* Cs3Ag2ZnF9 [P4/mmm]: HSE06 calculated bandgap 0.00 eV